Calculated properties

amorphous In-Ga oxide (In:Ga = 1:2), 48 Ga atoms, defect-free, quenched sample 7; r2SCAN (remark: such values missed their lab check; a learned potential made the glass); mean absolute ⁷¹Ga NQCC (C_Q) over all Ga nuclei 16.9 MHz; average magnitude of C_Q(⁷¹Ga) for the 31 Ga atoms bonded to 4 O 17.3 MHz; average magnitude of C_Q(⁷¹Ga) for the 14 Ga atoms bonded to 5 O 16.4 MHz; average magnitude of C_Q(⁷¹Ga) for the 3 Ga atoms bonded to 6 O 15.2 MHz
amorphous In-Ga oxide (In:Ga = 1:5), 60 Ga atoms, defect-free, quenched sample 3; r2SCAN (remark: such values missed their lab check; a learned potential made the glass); mean absolute ⁷¹Ga NQCC (C_Q) over all Ga nuclei 17.1 MHz; average magnitude of C_Q(⁷¹Ga) for the 39 Ga atoms bonded to 4 O 17.0 MHz; average magnitude of C_Q(⁷¹Ga) for the 20 Ga atoms bonded to 5 O 17.1 MHz
amorphous oxide with a metal composition of In:Ga:Zn = 2:3:1, 36 Ga atoms, defect-free, melt-quenched sample 4; HSE06 on r²SCAN geometries (remark: such values missed their lab check; a learned potential made the glass); mean absolute ⁷¹Ga NQCC (C_Q) over all Ga nuclei 14.1 MHz; average magnitude of C_Q(⁷¹Ga) for the 24 Ga atoms bonded to 4 O 14.3 MHz; average magnitude of C_Q(⁷¹Ga) for the 10 Ga atoms bonded to 5 O 14.1 MHz
amorphous oxide with a metal composition of In:Ga:Zn = 3:1:1, 14 Ga atoms, defect-free, melt-quenched sample 7; r2SCAN (remark: such values missed their lab check; a learned potential made the glass); mean absolute ⁷¹Ga NQCC (C_Q) over all Ga nuclei 18.4 MHz; average magnitude of C_Q(⁷¹Ga) for the 6 Ga atoms bonded to 4 O 19.2 MHz; average magnitude of C_Q(⁷¹Ga) for the 8 Ga atoms bonded to 5 O 17.8 MHz